RhAuGa3 (C2/m) was studied in HISS, where its density of states within about 0.2 eV of the Fermi level equals 0.256 states/eV per atom.